DFT results

Crystal & Space group & System & Functional & Remark & Result & observed \\
\hline
magnesium copper oxide (MgCu$_2$O$_4$) & #15 & neutral Cu$_\text{Mg}$ center, 28-atom supercell & GGA-PBE & - & average outward displacement of the defect's nearest neighbors -0.016 angstrom; largest displacement of a host atom 0.130 angstrom & - \\
magnesium zinc aluminum oxide (MgZnAl$_4$O$_8$) & #216 & - & GGA-PBE & doubtful & m$_h$* (harmonic average over directions) 1.066 m₀ & - \\
WTeMoO$_9$ & #156 & - & PET-OMat-S (machine-learned potential) & - & bulk modulus B 197 GPa & - \\
hafnium titanium carbide (Hf$_2$TiC$_3$) & #139 & (110) facet, 6.8 Å slab & GGA-PBEsol & - & electronic DOS in a window of about ±0.2 eV centered on the Fermi energy 0.199 states/eV per atom & - \\
ZnCd$_2$S$_2$Se & #119 & (100) facet, 4.1 Å slab & vdW-DF-cx & - & computed band-gap energy 2.25 eV & - \\
orthorhombic tridymite (SiO$_2$) & #20 & (110) facet, 4.4 Å slab & HSE06@PBE & - & electron affinity (EA) 2.44 eV & SiO2 (amorphous): electron affinity = 0.9 eV (300 K, approximate) \\
galena (PbS) & Fm-3m & (110) surface, 16.7 Å film & RPBE & - & E$_{vac}$ − E$_{VBM}$ 4.37 eV & PbS (Fm-3m): ionisation energy = 5 eV (photoemission threshold) \\
NbIrSi & Pnma & (001) surface, 10.9 Å film & revPBE & doubtful: it includes the strain energy of another functional's geometry & surface energy per unit area 2.79 J/m^2 & - \\